Computed values

PET-OMat-S (machine-learned potential) run on trigonal Al3As2Sb (space group P3m1, No. 156) finished: formation energy per atom = -0.34 eV/atom